Simulation summary

heterobilayer with GaSe-structured GaTe on top of polar α-In₂Se₃, 1×1 on 1×1 cells, the polar layer strained to fit, as the polar layer's dipole switches from away from GaSe-type GaTe to toward it
functional: HSE06 on r2SCAN+rVV10 geometries
remark: not checked against measurements
change in the valence band offset (GaSe-type GaTe's edge minus the polar layer's): -1.252 eV
change in the conduction band offset (GaSe-type GaTe's edge minus the polar layer's): -1.347 eV
change in the mean electrostatic potential at GaSe-type GaTe's atoms relative to the polar layer's: 1.222 V